Si(111) with a full monolayer of atomic H in atop positions, ordered monolayer of the alkene C4H8 (Si-H* + R-CH=CH2 → Si-CH2CH2R*, R = ethyl), 3.13 molecules per nm², 2 per cell; rev-vdW-DF2 (remark: not checked against measurements); grafting energy per molecule from the vapour onto the ungrafted surface (favourable when negative) -1.51 eV; reaction energy per unit area relative to the uncoated surface and gas-phase molecules (negative = favorable) -4.7 eV/nm²
B-doped wurtzite GaN with B on 16.7% of cation sites, stress-free, one quasi-random Ga40B8N48 cell; LDA (remark: not checked against measurements; functionals disagree widely); kt^2 3.5 %
gas-phase reaction ScCp2(SMe) → ScCp2 + SMe; a collision-limit estimate on ωB97M(2)//PBE0-D3(BJ) (remark: not checked against measurements); log10 of an upper bound on the high-pressure rate constant in s⁻¹ at 200 °C -20.2; log10 of an upper bound on the high-pressure rate constant in s⁻¹ at 300 °C -13.4; log10 of an upper bound on the high-pressure rate constant in s⁻¹ at 400 °C -8.6
the reaction HCO* → CO* + H* on N-terminated ε-TaN(10-11); optB88-vdW//rev-vdW-DF2 (remark: not checked against measurements); reaction energy E_rxn, non-interacting separate adsorbates 0.45 eV
amorphous indium gallium zinc oxide with an atomic ratio of In:Ga:Zn = 1:1:2, O atom (neighbours Ga at 1.83 Å (which has 3 O), Zn at 2.01 Å (4 O), In at 2.23 Å (6 O), Zn at 2.50 Å (5 O); 2.92 Å from the defect) at an O vacancy (charge +1; the missing O was bonded to 1 Ga and 2 Zn; nearest metals Ga at 1.9 Å, Zn at 2.1 Å, Zn at 2.5 Å, Zn at 3.2 Å and Ga at 3.3 Å); LAK on r²SCAN geometries (remark: not checked against measurements; a learned potential made the glass; this form is never the stable one in HSE06); Fermi contact coupling A_iso of ¹⁷O -41.2 MHz; ¹⁷O hyperfine tensor eigenvalue closest to zero -31.2 MHz; principal ¹⁷O HFCC (middle in magnitude) -31.3 MHz; principal ¹⁷O hyperfine coupling constant of largest magnitude -61.0 MHz
quartz (SiO2) in P3221, H in an interstitial position adjacent to Hf at the Si position, charge +1, atom: Hf with 4 O at 1.90 to 2.09 Å, part of the defect; r²SCAN ΔSCF (remark: such values missed their lab check, which had only other elements; the frozen core may make Hf's shifts 10 to 20% too large); ΔEB(Hf 4f) relative to Hf_Si (q = 0) 1.64 eV; initial-state contribution to the Hf 4f core-level shift relative to substitutional Hf on the Si site in charge state 0 1.67 eV; core-hole screening contribution to the Hf 4f binding-energy shift with respect to substitutional Hf_Si with charge 0 -0.03 eV
H-terminated Si(001)-(2×1) except at the reaction site, reaction GeH4(g) → GeH3* + H* (dissociative adsorption; GeH3 goes to the Ge atom and H to the Si atom) at the two atoms of one dimer (bare Si and bare Ge), 2.36 nm² cell; rev-vdW-DF2//r²SCAN+rVV10 (remark: r2SCAN+rVV10 missed its lab check on barriers); surface reaction barrier from the adsorbed reactant, E_act 0.42 eV; ΔE‡ measured from the infinitely separated reactants 0.06 eV; Ea,rev 2.05 eV
amorphous TiO2 (4.1 OH/nm²) after the reaction Ru(dmbd)(CO)3 → Ru(dmbd)(CO)2* + CO, H2 adsorbed, 1.46 nm² cell; r²SCAN+rVV10 (remark: one patch of a glass that a learned potential made); d(H_ads–Ti_surf), shortest 2.68 Å; q_Bader of the adsorbed molecule 0.01 e